Compound; Case; Method; Remark; Result
SiClN(C(CH₃)(NCH(CH₃)₂))(CH(CH₃)₂)* → SiN(C(CH₃)(NCH(CH₃)₂))(CH(CH₃)₂)* + Cl* on the Co/Si-terminated CoSi₂(110) surface; -; harmonic transition-state theory on r²SCAN+rVV10//rev-vdW-DF2; "the same calculation in rev-vdW-DF2 missed its lab check on barriers; an earlier saddle may be higher; no saddle was found on the path"; "log10 of the forward rate constant in s⁻¹ (200 °C) 7.2; log10 of the forward rate constant in s⁻¹ (300 °C) 8.4; log10 of the forward rate constant in s⁻¹ (400 °C) 9.3; log10 of the backward rate constant in s⁻¹ (300 °C, per site at unit coverages) 2.7"
reaction Ti(CH3)Cl3* → Ti(CH2)Cl3* + H* on Al-terminated γ-TiAl(110) precovered with 8.8 CH3 per nm²; 1.37 nm² surface supercell; harmonic transition-state theory on rev-vdW-DF2; "this method missed its lab check on clean surfaces' barriers; the surface itself rearranges; the layer has a lower arrangement that the search missed; the search may have missed a lower arrangement of the layer; may include a further rebuilding of the surface; the layer is metastable; only an estimate, as no saddle converged; may be too fast, as any rise to the separated fragments isn't counted"; "log10 of the forward rate constant in s⁻¹ (200 °C) 1.0; log10 of the forward rate constant in s⁻¹ (300 °C) 3.1; log10 of the forward rate constant in s⁻¹ (400 °C) 4.6"
loss of one Cl atom from adsorbed RuCl₂(CO)₃ to the Ru(0001) surface, leaving RuCl(CO)₃* and Cl*, at a zinc precoverage of 15.7 atoms per nm²; 1.02 nm² surface supercell; harmonic transition-state theory on rev-vdW-DF2; "this method missed its lab check on clean surfaces' barriers; it may split as it lands; may be too fast, as any rise to the separated fragments isn't counted"; "log10 of the forward rate constant in s⁻¹ (200 °C) 12.3; log10 of the forward rate constant in s⁻¹ (300 °C) 12.4; log10 of the forward rate constant in s⁻¹ (400 °C) 12.5"
the reaction CFO* → CF* + O* on Ir(100); -; harmonic transition-state theory on RPBE//rev-vdW-DF2; -; "log10 of the forward rate constant in s⁻¹ (200 °C) 2.8; log10 of the forward rate constant in s⁻¹ (300 °C) 4.5; log10 of the forward rate constant in s⁻¹ (400 °C) 5.7; log10 of the backward rate constant in s⁻¹ (300 °C, per site at unit coverages) 5.3"
reaction CO* → C* + O* on Al/Cu-terminated θ-CuAl2(101); -; harmonic transition-state theory on RPBE//rev-vdW-DF2; -; "log10 of the forward rate constant in s⁻¹ (200 °C) 5.5; log10 of the forward rate constant in s⁻¹ (300 °C) 6.8; log10 of the forward rate constant in s⁻¹ (400 °C) 7.6; log10 of the reaction probability per collision from the gas (300 °C) -9.5"
*Mo(PF₃)₅ → *Mo(PF₃)₄ + *PF₃ on the Si-terminated (110) facet of Mo₅Si₃; -; harmonic transition-state theory on rev-vdW-DF2; this method missed its lab check on barriers; "log10 of the forward rate constant in s⁻¹ (200 °C) 7.5; log10 of the forward rate constant in s⁻¹ (300 °C) 8.5; log10 of the forward rate constant in s⁻¹ (400 °C) 9.1; log10 of the backward rate constant in s⁻¹ (300 °C, per site at unit coverages) -3.5"
reaction Ru(acac)2(CO)2* → Ru(acac)2(CO)* + CO* on Al-terminated RuAl(100) precovered with 14.9 Al per nm²; 1.61 nm² cell, acac: acetylacetonate; harmonic transition-state theory on optB88-vdW//rev-vdW-DF2; "the same calculation in rev-vdW-DF2 missed its lab check on clean surfaces' barriers; the program warned about an electronic state; an adsorbed state may be short-lived; the layer is metastable; may be too fast, as any rise to the separated fragments isn't counted"; "log10 of the forward rate constant in s⁻¹ (200 °C) 3.3; log10 of the forward rate constant in s⁻¹ (300 °C) 5.1; log10 of the forward rate constant in s⁻¹ (400 °C) 6.3"
the reaction Ni(NO)* → Ni* + NO* on Al-terminated Ni2Al3(10-11); -; harmonic transition-state theory on optB88-vdW//rev-vdW-DF2; "the same calculation in rev-vdW-DF2 missed its lab check on barriers; a ligand is bound by another atom than usual"; "log10 of the forward rate constant in s⁻¹ (200 °C) 10.5; log10 of the forward rate constant in s⁻¹ (300 °C) 10.9; log10 of the forward rate constant in s⁻¹ (400 °C) 11.2"
reaction of cyclopentadienylzirconium trichloride (ZrCpCl3*) with Al(CH₃)₂Cl* to ZrCpCl2* + Al(CH₃)₂Cl₂* on Al-terminated D0_23 ZrAl₃(110); -; harmonic transition-state theory on rev-vdW-DF2; "this method missed its lab check on barriers; further bonds break past the saddle"; "log10 of the forward rate constant in s⁻¹ (200 °C, per site at unit coverages) 2.1; log10 of the forward rate constant in s⁻¹ (300 °C, per site at unit coverages) 3.8; log10 of the forward rate constant in s⁻¹ (400 °C, per site at unit coverages) 5.0; log10 of the backward rate constant in s⁻¹ (300 °C, per site at unit coverages) 1.9"
reaction Co(acac)3* → Co(CH3C(O)CHC(CH2)O)(acac)2* + H* on Co/Si-terminated CoSi(100) precovered with 5.1 Cl per nm²; 1.56 nm² cell, acac: acetylacetonate; harmonic transition-state theory on RPBE//rev-vdW-DF2; "may be too fast, as any rise to the separated fragments isn't counted; the reactant is unbound in this method, so this means little"; "log10 of the forward rate constant in s⁻¹ (200 °C) -44.3; log10 of the forward rate constant in s⁻¹ (300 °C) -35.2; log10 of the forward rate constant in s⁻¹ (400 °C) -28.7"
Mo(HBr)NBr₂_ads → MoNBr₂_ads + HBr_ads on Mo₂N(001) (β phase, Mo/N surface termination); -; harmonic transition-state theory on optB88-vdW//rev-vdW-DF2; "the same calculation in rev-vdW-DF2 missed its lab check on barriers; a bond is so stretched that an adsorbate may be little more than its pieces; the saddle has no imaginary mode on a rigid slab"; "log10 of the forward rate constant in s⁻¹ (200 °C) 12.2; log10 of the forward rate constant in s⁻¹ (300 °C) 12.2; log10 of the forward rate constant in s⁻¹ (400 °C) 12.2"
dissociation of adsorbed SiH₃Cl into adsorbed SiH₂Cl and H on CH₂CHCH₂-precovered Ni/Si-terminated NiSi(111) (1.7 CH₂CHCH₂/nm²); 1.16 nm² surface supercell; harmonic transition-state theory on RPBE//rev-vdW-DF2; "the barrier may be too low, as DFT didn't follow the whole path; the reactant is unbound in this method, so this means little"; "log10 of the forward rate constant in s⁻¹ (200 °C) 12.9; log10 of the forward rate constant in s⁻¹ (300 °C) 12.9; log10 of the forward rate constant in s⁻¹ (400 °C) 13.0"
the reaction ZrF4* + SiH3* → ZrF3* + SiH3F* on Si-terminated ZrSi2(021) (axes c < a < b); -; harmonic transition-state theory on RPBE//rev-vdW-DF2; "the saddle is only one stage's, and another may be higher; DFT didn't follow the whole path"; "log10 of the forward rate constant in s⁻¹ (200 °C, per site at unit coverages) -0.2; log10 of the forward rate constant in s⁻¹ (300 °C, per site at unit coverages) 2.1; log10 of the forward rate constant in s⁻¹ (400 °C, per site at unit coverages) 3.8; log10 of the backward rate constant in s⁻¹ (300 °C, per site at unit coverages) 5.8"
the reaction Ni(tmeda)(CH3)Cl* + H* → Ni(tmeda)Cl* + CH4* on Al-terminated NiAl(100); tmeda: tetramethylethylenediamine; harmonic transition-state theory on r²SCAN+rVV10//rev-vdW-DF2; "the same calculation in rev-vdW-DF2 missed its lab check on barriers; a bond is so stretched that an adsorbate may be little more than its pieces"; "log10 of the forward rate constant in s⁻¹ (200 °C, per site at unit coverages) -1.4; log10 of the forward rate constant in s⁻¹ (300 °C, per site at unit coverages) 0.8; log10 of the forward rate constant in s⁻¹ (400 °C, per site at unit coverages) 2.4"
reaction Rh(cod)(Cp)* → Rh(Cp)* + cod* on Rh(211) precovered with 7.3 CO per nm²; 1.78 nm² cell, cod: 1,5-cyclooctadiene; harmonic transition-state theory on r²SCAN+rVV10//rev-vdW-DF2; "the same calculation in rev-vdW-DF2 missed its lab check on clean surfaces' barriers; an adsorbate's ring lies on the surface, and has nearly left its metal; the barrier may be far too high, as the path may not begin at the reactant's lowest pose; DFT didn't follow the whole path; the slab's lower magnetic state isn't used; may be too fast, as any rise to the separated fragments isn't counted"; "log10 of the forward rate constant in s⁻¹ (200 °C) 3.9; log10 of the forward rate constant in s⁻¹ (300 °C) 5.5; log10 of the forward rate constant in s⁻¹ (400 °C) 6.6"
the reaction CH3OH* → CH2OH* + H* on Mo(321) precovered with 2.7 CH2CHCH2 per nm²; 1.11 nm² cell; harmonic transition-state theory on RPBE//rev-vdW-DF2; "the layer rearranges into a higher form than its reference, and a lower one may exist; the reactant is unbound in this method, so this means little"; "log10 of the forward rate constant in s⁻¹ (200 °C) 3.3; log10 of the forward rate constant in s⁻¹ (300 °C) 5.0; log10 of the forward rate constant in s⁻¹ (400 °C) 6.1"